First-principles data

Q: What does DFT-r2SCAN give for C2ScZr2 [Immm]?
A: The mean Bader atomic volume of scandium is 11.4 Å^3, the mean Bader atomic volume of zirconium is 17.3 Å^3 and the mean Bader atomic volume of carbon is 16.3 Å^3.

Q: What does DFT-r2SCAN give for PtRhScY [P4mm]?
A: The mean Bader atomic volume of yttrium is 14.3 Å^3, the mean Bader atomic volume of scandium is 10.2 Å^3, the mean Bader atomic volume of rhodium is 24.6 Å^3 and the mean Bader atomic volume of platinum is 26.1 Å^3.

Task: estimate the DFT-r2SCAN result for B2EuF8 [C2/m].
Answer: mean Bader atomic volume of europium 18.4 Å^3, mean Bader atomic volume of boron 1.0 Å^3 and mean Bader atomic volume of fluorine 13.3 Å^3

Task: estimate the r²SCAN+rVV10 result for C16H12CdN6S4 [P21/c].
Answer: mean Bader atomic volume of cadmium 15.1 Å^3, mean Bader atomic volume of carbon 10.7 Å^3, mean Bader atomic volume of nitrogen 18.1 Å^3, mean Bader atomic volume of hydrogen 5.3 Å^3 and mean Bader atomic volume of sulfur 29.7 Å^3